First-principles data

Compound  Symmetry  Case  Method  Computed energy band gap [eV]
rhombohedral Au3KRb2As2  #166  under 2 GPa pressure  HSE06 hybrid DFT  1.66
orthorhombic ordered Rb0.75Na0.25I  #65  -  SOGGA11-X  6.03
monoclinic MoTiRu2Si4  #6  -  DFT-LDA  0.00
gamma′-Ni4N  -  -2.4% biaxial strain in (001), no Poisson relaxation  HSE06 hybrid DFT  0.00
trigonal Th2NAsO  #156  +1.5% biaxial strain in (0001), no Poisson relaxation  PBE0  2.22
NaRbKAs  F-43m  -  r2SCAN meta-GGA  0.30
monoclinic Ta5Ti  #12  -  HSE06 hybrid DFT  0.00
tetragonal AlGa2As3  #119  under 1 GPa pressure  HSE06 hybrid DFT  1.86